DFT results

Within WC, Sr2Cs2PAs in No. 99 is found to have a directionally averaged hole effective mass (harmonic mean) of 0.922 m_0.
Mg6Cd2S5Te3 in No. 156 (+1% (0001) biaxial strain, out-of-plane dimension fixed) was studied in r2SCAN+rVV10, where its directionally averaged hole effective mass (harmonic mean) equals 0.382 m_0.
Within BLYP, FeP4 in No. 20 (remark: doubtful) is found to have a directionally averaged hole effective mass (harmonic mean) of 0.783 m_0.
MnMgH6 in No. 149 was studied in mTASK (remark: not the ground state), where its directionally averaged hole effective mass (harmonic mean) equals 0.812 m_0 and its maximum local spin moment equals 3.453 Bohr magnetons.